{"formula": "w-AlN", "case": "zirconium–vacancy complex (Zr(Al)–Va(Al)), charge +1, spin 3/2, about Cs symmetry, nucleus: Al with 4 N at 1.87 to 1.88 Å, 1.88 Å from the atom with the most spin, mean of 2 alike", "xc": "PBEsol on HSE06 geometries", "remark": "the ground state is unsure", "e²qQ/h of ²⁷Al [MHz]": 2.76, "∫(ρ↑ − ρ↓) dV over the atom's Voronoi cell [electrons]": 0.002}
{"formula": "corundum (Al2O3)", "case": "zinc–zirconium complex (Zn(Al)–Zr(Al)), charge +1, spin 1/2, about C1 symmetry, nucleus: Al with 6 O at 1.82 to 2.00 Å, 1.86 Å from the atom with the most spin", "xc": "DD-PBE0 on HSE06 geometries", "e²qQ/h of ²⁷Al [MHz]": -2.85, "∫(ρ↑ − ρ↓) dV over the atom's Voronoi cell [electrons]": -0.009}